Simulation summary

| Compound | Symmetry | System | Theory | Remark | Result |
|---|---|---|---|---|---|
| MgZnTe2 | R3m, #160 | - | r²SCAN | - | a 4.435 Å; lattice parameter c 43.82 Å |
| α-quartz germanium dioxide(0001) surface | P3_221, #154 | 7.5 Å thick layer | LDA | - | mean NN distance 1.749 Å; film thickness measured between the outermost atomic centers 5.509 Å; shortest interatomic contact 1.718 Å |
| GeSb2Se2Te2 | R3m, #160 | two-dimensional structure, 2-layer stack | HSEsol | doubtful: the gap is so narrow that the bands may be crossed or inverted | calculated band gap 0.08 eV |
| TaNb2N3 | R32, #155 | - | MACE-MPA-0 (machine-learned potential) | - | atomic volume 10.9 Å3/atom |
| rock-salt HfC | Fm-3m | - | PBEsol | - | electronic density of states near the Fermi level (within about 0.4 eV) 0.149 states/eV per atom |
| PbCdSSe(11-20) surface | R3m, #160 | 6.0 Å thick layer | LDA | - | E_vac − E_VBM 5.12 eV |
| In2TeP | R-3m, #166 | - | r²SCAN | - | a 4.102 Å; lattice parameter c 20.52 Å |
| Al3In | Pm-3m, #221 | - | PBEsol | - | theoretical density 4.388 g cm⁻³; mean NN distance 2.970 Å; a 4.200 Å; mean separation ⟨d⟩ between aluminum and its 12 closest neighbors 2.970 Å; mean separation ⟨d⟩ between indium and its 12 closest neighbors 2.970 Å |
| Cd3Hg2S5 | R3m, #160 | neutral Cd monovacancy (site 3 of 3), periodic cell with 30 atoms | LDA | doubtful | net spin magnetization integrated over the cell 0.342 Bohr magnetons; largest on-site spin moment 0.082 Bohr magnetons |
| PtCu2(001) surface | I4/mmm, #139 | 19.6 Å thick layer | LDA | - | E_vac − EF 4.80 eV |
| ZrNbN2(11-20) surface | P-6m2, #187 | 9.2 Å thick layer | PBE | - | γ_surf 2.30 J/m² |
| wurtzite boron arsenide | - | Se on the As site, -2% biaxial strain in the (0001) plane, 1/18 doping | PBE | - | substitution energy 1.98 eV |